Calculated properties

Q: What does RPBE//rev-vdW-DF2 give for the dissociation of adsorbed BF₂ into adsorbed BF and F on B-precovered Mo(321) (23.4 B atoms per nm²) (periodic surface cell of 1.11 square nanometres) (remark: the surface itself rearranges; the layer rearranges into a lower form than its reference; the layer has a lower arrangement that the search missed; the barrier may be too high, as the path starts above the reactants' lowest state)?
A: The reverse activation barrier from the separately adsorbed products is 0.74 eV.

Q: What does optB88-vdW//rev-vdW-DF2 give for the splitting of adsorbed H₂ into 2 adsorbed hydrogen atoms on the ruthenium (0001) surface carrying 3.9 C₂H₅ species per square nanometer (periodic surface cell of 1.02 square nanometres) (remark: the same calculation in rev-vdW-DF2 missed its lab check on clean surfaces' barriers)?
A: The reverse activation barrier from the separately adsorbed products is 0.63 eV, the energy of the transition state relative to the gas-phase reactant is -0.23 eV and the energy of the transition state less that on the clean surface, both relative to the gas is 0.16 eV.